First-principles data

According to DFT (r2SCAN), Ba$_{2}$Ga(OH)$_{7}$ (space group C2/c) has a hole mass (at 4° from the normal to the bc plane) of 6.2 m_e, a hole mass (at 4° from c) of 12 m_e and a hole mass (along b) of 31 m_e. According to r2SCAN+U+rVV10, MnNpBr$_{6}$ (space group R$\bar{3}$) has a hole mass (in the ab plane) of 3.2 m_e and a hole mass (along c) of 3.0 m_e. At the r2SCAN+U level, gadolinium iron borate (space group P3$_{1}$21) shows a hole mass (in the ab plane) of 3.6 m_e and a hole mass (along c) of 5.5 m_e. At the r2SCAN+rVV10 level, C$_{7}$H$_{15}$NO$_{4}$ (space group P2$_{1}$) shows a hole mass (along b) of 34 m_e.